Simulation summary

compound; symmetry; method; remark; alloy formation enthalpy from the I212121 parent compounds Sn2GeSi and Pb2GeSi [meV per atom]
orthorhombic SnPbGeSi; I212121; vdW-DF-C09; doubtful: it includes the strain energy of another functional's geometry; -1.567
SnPb3Ge2Si2; C2; HISS; doubtful: it includes the strain energy of another functional's geometry; 0.945